We ran r²SCAN on a Cr2In(100) slab [#139] (thickness t = 9.0 Å) and found that its surface energy per unit area is 1.9 J m⁻².